Simulation summary

- CeCu2Sn2 [I4/mmm, #139]: PBEsol calculated density 8.185 g/cc, average nearest-neighbor distance 2.712 Å, unit-cell parameter a 4.361 Å, lattice constant c 10.77 Å, average Sn-site bond length (5 nearest neighbors) 2.588 Å
- MoCr3Al2C2 [P3m1, #156]: r²SCAN calculated density 5.951 g/cc, average nearest-neighbor distance 2.149 Å, unit-cell parameter a 2.875 Å, lattice constant c 12.86 Å, average Mo-site bond length (3 nearest neighbors) 2.106 Å
- BaMg2 [C2/c, #15]: PBEsol calculated density 2.993 g/cc, average nearest-neighbor distance 3.291 Å, unit-cell parameter a 10.25 Å, unit cell dimension b 8.683 Å, lattice constant c 5.470 Å, conventional-cell β 122.0 deg
- Lu4NO3 [Pm-3m, #221]: r²SCAN calculated density 12.32 g/cc, average nearest-neighbor distance 2.341 Å, unit-cell parameter a 4.682 Å, average Lu-site bond length (6 nearest neighbors) 2.341 Å
- L12 Fe3Pt, uniaxial [110] strain of +1.5%: r²SCAN calculated density 11.60 g/cc, average nearest-neighbor distance 2.602 Å, shortest Pt–neighbor distance in the first coordination shell 2.602 Å, maximum first-shell bond length around platinum 2.763 Å, average transverse strain -1.062 %
- strontium hafnium sulfide [I4/mcm, #140]: HSE06 calculated density 5.169 g/cc, average nearest-neighbor distance 2.613 Å, unit-cell parameter a 6.801 Å, lattice constant c 10.07 Å, average S-site bond length (2 nearest neighbors) 2.506 Å
- K2NaSmCl6 [Fm-3m, #225]: PBEsol calculated density 2.572 g/cc, average nearest-neighbor distance 2.869 Å, unit-cell parameter a 10.62 Å, average K-site bond length (12 nearest neighbors) 3.756 Å
- Fe3Pt2 [P63/mmc]: PBEsol calculated density 11.69 g/cc, average nearest-neighbor distance 2.489 Å, unit-cell parameter a 3.816 Å, lattice constant c 12.56 Å, Fe-site bond distance averaged over the first neighbor shell 2.548 Å
- YN2 [Fm-3m]: PBEsol calculated density 4.794 g/cc, average nearest-neighbor distance 2.360 Å, unit-cell parameter a 5.451 Å, average Y-site bond length (8 nearest neighbors) 2.360 Å
- In2Al2NSb3 [Pmm2]: r²SCAN calculated density 5.268 g/cc, average nearest-neighbor distance 2.361 Å, unit-cell parameter a 4.271 Å, unit cell dimension b 8.505 Å, lattice constant c 5.753 Å, average Sb-site bond length (4 nearest neighbors) 2.749 Å
- post-perovskite manganese(III) oxide [Cmcm, #63]: r²SCAN calculated density 5.530 g/cc, average nearest-neighbor distance 1.961 Å, unit-cell parameter a 2.853 Å, unit cell dimension b 9.439 Å, lattice constant c 7.041 Å, Mn-site bond distance averaged over the first neighbor shell 2.126 Å [experiment: Mn2O3 (bixbyite, Ia-3): density = 5.1 g/cm³]
- ordered CrGaSe0.5S2.5 [Cm, #8], magnetic moments reversed on every other (001) plane: r²SCAN+rVV10 calculated density 4.056 g/cc, average nearest-neighbor distance 2.313 Å
- Nb5Cu2 [I4/mmm, #139]: r²SCAN calculated density 8.583 g/cc, average nearest-neighbor distance 2.724 Å, unit-cell parameter a 3.286 Å, lattice constant c 21.20 Å, average Cu-site bond length (14 nearest neighbors) 2.878 Å
- GaBiSe4 [Cmmm, #65]: r²SCAN calculated density 6.038 g/cc, average nearest-neighbor distance 2.598 Å, unit-cell parameter a 8.864 Å, unit cell dimension b 8.895 Å, lattice constant c 4.148 Å, average Se-site bond length (3 nearest neighbors) 2.707 Å
- BaSnCl4 [P4/mmm, #123]: HSE06 calculated density 3.651 g/cc, average nearest-neighbor distance 3.051 Å, unit-cell parameter a 5.028 Å, lattice constant c 7.157 Å, average Sn-site bond length (8 nearest neighbors) 3.033 Å
- PdFe4 [C2/m]: r²SCAN calculated density 8.705 g/cc, average nearest-neighbor distance 2.509 Å, unit-cell parameter a 9.229 Å, unit cell dimension b 2.953 Å, lattice constant c 6.527 Å, conventional-cell β 135.0 deg
- Zr4SnS10 [C2/m, #12]: r²SCAN+D3(BJ) calculated density 3.898 g/cc, average nearest-neighbor distance 2.544 Å, unit-cell parameter a 31.88 Å, unit cell dimension b 3.663 Å, lattice constant c 5.867 Å, conventional-cell β 90.53 deg
- ordered In0.5Ga0.5N [P-3m1, #164]: PBEsol calculated density 6.760 g/cc, average nearest-neighbor distance 2.068 Å, unit-cell parameter a 3.581 Å, lattice constant c 9.402 Å, average Ga-site bond length (5 nearest neighbors) 2.120 Å
- YAgAl [P63/mmc, #194]: r²SCAN calculated density 5.722 g/cc, average nearest-neighbor distance 2.830 Å, unit-cell parameter a 4.589 Å, lattice constant c 7.122 Å, average Ag-site bond length (3 nearest neighbors) 2.649 Å
- La2PdZnP2O2 [P-4m2, #115]: r²SCAN calculated density 6.314 g/cc, average nearest-neighbor distance 2.408 Å, unit-cell parameter a 4.070 Å, lattice constant c 8.631 Å, average P-site bond length (4 nearest neighbors) 2.441 Å
- HfNb2Si2C5 [P3m1, #156]: r²SCAN calculated density 6.149 g/cc, average nearest-neighbor distance 1.977 Å, unit-cell parameter a 3.295 Å, lattice constant c 13.80 Å, average Hf-site bond length (4 nearest neighbors) 2.111 Å
- LuWN3 [R3c, #161]: r²SCAN calculated density 10.97 g/cc, average nearest-neighbor distance 1.962 Å, unit-cell parameter a 5.478 Å, lattice constant c 14.01 Å, average Lu-site bond length (6 nearest neighbors) 2.346 Å
- WPt2Al4 [R-3m, #166]: r²SCAN calculated density 10.35 g/cc, average nearest-neighbor distance 2.541 Å, unit-cell parameter a 4.280 Å, lattice constant c 20.69 Å, average W-site bond length (14 nearest neighbors) 2.823 Å
- Pb2HgSeTe2 [I4/mmm, #139]: r²SCAN calculated density 8.140 g/cc, average nearest-neighbor distance 2.806 Å, unit-cell parameter a 4.617 Å, lattice constant c 18.17 Å, average Hg-site bond length (6 nearest neighbors) 3.112 Å